According to PBEsol, YInN2 (P4/mmm) (in the YScN2 lattice) has an elastic constant C44 of 113.1 GPa.